[r²SCAN] LaYIr2Al in Imm2: shear modulus = 36.6 GPa, Young's modulus = 99.3 GPa, Poisson ratio = 0.36, density = 9.98 g/cm³, hydrostatic bulk modulus = 115 GPa, universal anisotropy index = 0.90
[r²SCAN] Y3Pd2Zn7 in R-3m: plasma frequency = 4.03 eV, rms Fermi velocity = 4.49 ×10⁵ m/s, resistivity times mean free path = 14.7 ×10⁻¹⁶ Ω m², lowest plasma frequency = 3.99 eV, highest plasma frequency = 4.04 eV, resistivity times mean free path along best axis = 14.5 ×10⁻¹⁶ Ω m²
[r2SCAN+U] orthorhombic BiMn₂PtO₈ in Cmmm, orthorhombic: volume = 11.0 Å³ per atom
[HSE06] CuSc2(P2O7)2 in P21/c: theoretical least direct gap = 4.27 eV
[r2SCAN+rVV10] monoclinic Zn₃Ga₂Te₆ in C2, monoclinic: mean Bader charge (Zn) = 0.57 e, mean Bader charge (Ga) = 0.70 e, mean Bader charge (Te) = -0.52 e
[r²SCAN] tetragonal La₅Ru₂Ir in I4/mcm, tetragonal: volume = 26.0 Å³ per atom
[r2SCAN+rVV10] K3Sr2NpS6 in C2/m: net moment = 0.00 μB per atom
[r²SCAN] tetragonal Pt₈Si in I4/mmm, tetragonal: states at Fermi level with spin-orbit coupling = 0.97 per eV per atom, cohesive energy with spin-orbit coupling = 5.23 eV/atom
[r2SCAN+SOC] CsFe4HC13O13 in Cc: valence spin splitting = 2 meV, conduction spin splitting = 1 meV
[r2SCAN+rVV10] trigonal La₄P₂Cl₃ in P3̄m1, trigonal: absorption of a small sphere in water (400 to 700 nm) = 13 μm²/μm³, absorption of a small sphere in water (700 to 1350 nm) = 28 μm²/μm³
[r2SCAN+U] monoclinic Mn₃O(SeO₃)₃ in C2/m, monoclinic: elastic constant (C46) = -5.7 GPa
[r²SCAN] tetragonal TiVGa in P4/nmm, tetragonal: electrons per atom (filled shells, Ga 4p) = 2.5, band centre from the Fermi level (filled shells, Ga 4p) = -2.95 eV
[r²SCAN] La3Zn3Al in C2/m: shear modulus = 15.7 GPa, Young's modulus = 42.6 GPa, Poisson ratio = 0.35, density = 5.97 g/cm³, hydrostatic bulk modulus = 47.3 GPa, universal anisotropy index = 7.2
[r2SCAN+U] monoclinic SrCoRuO₅ in C2/c, monoclinic: magnetisation = 0.11 T
[r²SCAN] monoclinic La₈InGa₂ in C2/m, monoclinic: field gradient Vzz (In) = 6.72 ×10²¹ V/m², field gradient's asymmetry (In) = 0.06, quadrupole coupling size (In) = 125 MHz, highest NQR line (In) = 20.9 MHz, field gradient Vzz (Ga) = 7.36 ×10²¹ V/m², field gradient's asymmetry (Ga) = 0.11
[r²SCAN] Pd3Au2In2 in C2/m: permittivity at 633 nm (ε1) = -7.4, permittivity at 633 nm (ε2) = 11